Calculated properties

compound & symmetry & system & theory & result \\
\hline
W5Mo & Cmmm & - & r2SCAN, intrinsic part, bands filled at 300 K & spin Hall conductivity in r2SCAN with the spin along its own flow 117 ħ/e S/cm; spin Hall conductivity in r2SCAN -854 ħ/e S/cm \\
Al$_2$Si$_2$O$_7$ & P2$_1$/c & temperature: 300 & DFT (r2SCAN) & lattice thermal conductivity along c at 300 K by the Boltzmann equation in r2SCAN 17.75 W/(m K) \\
Ti$_5$Ge$_3$ & P6$_3$/mcm & - & DFT (r2SCAN) & width of the hyperbolic range of photon energy 0.00 eV; chroma C* 7; lightness L* 78; redness a* 1; yellowness b* 7; least plasma energy over polarisations 2.08 eV \\
Nb5As4Se & P-6m2 & - & DFT-PBEsol & volume 17.2 Å³/atom \\